At the r2SCAN meta-GGA level, Ba2Ho(BO3)2Cl (P21/m) shows a rms displacement along one axis at 0 K (Ba) of 0.039 Å, a rms displacement along one axis at 0 K (Ho) of 0.030 Å, a rms displacement along one axis at 0 K (B) of 0.053 Å, a rms displacement along one axis at 0 K (O) of 0.061 Å and a rms displacement along one axis at 0 K (Cl) of 0.066 Å.